Calculated properties

crystal & system & theory & remark & Zn 1s BE shift (initial state only) vs. mean Zn BE of the defect-free film [eV] & Zn 1s binding energy shift in the initial-state approximation, relative to the same atom without the defect [eV] \\
\hline
amorphous InGaZnO$_4$ & Zn atom (neighbours O at 1.91, 1.91 and 2.06 Å; nearest metal Ga at 3.05 Å; 2.19 Å from the defect) at an O vacancy (charge +2; the missing O was bonded to 1 In and 3 Zn; nearest metals Zn at 2.2 Å, In at 2.2 Å, Zn at 2.4 Å, Zn at 2.5 Å and Zn at 3.3 Å) & r²SCAN & not checked against measurements; a learned potential made the glass; without the cell's charged background, about 0.2 eV higher per unit of positive charge; with the core hole its sign may differ & 1.20 & 1.15 \\